Calculated properties

Calculations on Cl diffusion along the Σ17 (530)[001] symmetric tilt grain boundary in bcc Mo with r2SCAN (remark: this method missed its lab check) yield a segregation energy relative to the most stable site in bulk Mo (negative = favourable) of -2.04 eV.